Q: What does HSEsol give for In$_{3}$AuPt$_{2}$La$_{3}$ in P$\bar{6}$2m, No. 189?
A: The density of states N(E) averaged over approximately E$_{F}$ ± 0.2 eV is 0.513 states/eV per atom.

Q: What does DFT (PBEsol) give for Ta$_{3}$Ti$_{3}$C$_{4}$ in P3m1, No. 156?
A: The density of states N(E) averaged over approximately E$_{F}$ ± 0.2 eV is 0.619 states/eV per atom.

Q: What does DFT (PBEsol) give for MoW$_{2}$ZrSi$_{4}$ in C2/m, No. 12?
A: The density of states N(E) averaged over approximately E$_{F}$ ± 0.2 eV is 0.584 states/eV per atom.

Q: What does DFT (PBEsol) give for Ga$_{4}$AgPd$_{3}$Ca$_{2}$ in P$\bar{4}$m2, No. 115 (+1% biaxial strain in the (001) plane, other dimensions held)?
A: The density of states N(E) averaged over approximately E$_{F}$ ± 0.2 eV is 0.509 states/eV per atom and the mean in-plane stress (negative in compression) is 1.628 GPa.

Q: What does BEEF-vdW give for Fe$_{4}$CrV in F$\bar{4}$3m, No. 216 (remark: doubtful)?
A: The density of states N(E) averaged over approximately E$_{F}$ ± 0.2 eV is 1.116 states/eV per atom, the spin polarization around the Fermi energy is -1.14 % and the highest spin magnetic moment among all atomic sites is 2.178 μB.

Task: estimate the r2SCAN meta-GGA result for Ru3NiSi4 in R3 (on the lattice of Fe3NiSi4).
Answer: density of states N(E) averaged over approximately E$_{F}$ ± 0.2 eV 0.549 states/eV per atom

Q: What does r2SCAN+rVV10 give for FeBr4 in I-42m?
A: The density of states N(E) averaged over approximately E$_{F}$ ± 0.2 eV is 0.803 states/eV per atom, the spin polarization around the Fermi energy is 95.86 % and the highest spin magnetic moment among all atomic sites is 3.547 μB.

Task: estimate the r2SCAN meta-GGA result for Co$_{6}$WTa in Pmm2, No. 25 (+2% biaxial strain in the (001) plane).
Answer: density of states N(E) averaged over approximately E$_{F}$ ± 0.2 eV 0.829 states/eV per atom, spin polarization around the Fermi energy -32.93 % and highest spin magnetic moment among all atomic sites 1.234 μB